First-principles data

With DFT-PBEsol, we obtain for SnCo7 in Fm-3m, #225 a mean atomic volume of 11.5 Å^3/atom.
Calculations on SnPt2Ba5 in I4/mcm, #140 with DFT-HSE06 yield a mean atomic volume of 37.5 Å^3/atom.